| compound | symmetry | case | theory | remark | result |
|---|---|---|---|---|---|
| AgCaCuSi<sub>2</sub> | I-4m2, No. 119 | at 1.5 GPa | r2SCAN | without LO-TO splitting | highest-frequency Γ mode without LO–TO splitting 448 cm-1 |
| CdHgMg<sub>2</sub>Se<sub>4</sub> | I-42m, No. 121 | - | MS-PBEl | - | formation energy -0.8 eV per atom |
| BIr | P4/nmm, No. 129 | - | HSEsol | - | volume 10 Å^3/atom |
| CoGe<sub>4</sub>Pd | R-3m, No. 166 | -1% biaxial strain in the (0001) plane | PET-OMat-S (machine-learned potential) | without LO-TO splitting | highest-frequency Γ mode without LO–TO splitting 240 cm-1 |